Calculated properties

With DD-PBE0 on HSE06 geometries, we obtain for interstitial Si in diamond cubic Si in Fd-3m (charge -1, spin 1/2, about C2v symmetry, nucleus: Si with 4 Si at 2.35 to 2.36 Å, 6.72 Å from the atom with the most spin, mean of 4 alike) (remark: probably depends on the cell's size; sensitive to the k-mesh) a Voronoi spin population of the atom of 0.006 electrons.